First-principles data

amorphous Ti67Nb27Ta6 oxide by r²SCAN+rVV10 (remark: a learned potential made the glass) => harmonic phonon specific heat at 500 K 0.676 J/(g K), harmonic phonon specific heat at 600 K 0.701 J/(g K)